DFT results

Task: estimate the r2SCAN+rVV10 result for rhombohedral InTl₂SbCl₆ in R3, #146.
Answer: ab-plane effective electron mass 1.8 m₀ and electron effective mass along c 0.84 m₀